{"formula": "Ag2HgSiS3Se", "sg": "Cm", "xc": "evGW0@r²SCAN", "calculated energy band gap [eV]": 1.34}
{"formula": "barium iron niobate", "sg": "Fm-3m", "xc": "MACE-MPA-0 (machine-learned potential)", "compression modulus [GPa]": 145}
{"formula": "HfTiAu2Cu2In2", "sg": "I-4", "xc": "MACE-MPA-0 (machine-learned potential)", "compression modulus [GPa]": 93}
{"formula": "Lu2CuN3", "sg": "Immm", "xc": "PBEsol", "electronic DOS in a window of about ±0.2 eV centered on the Fermi energy [states/eV per atom]": 0.452}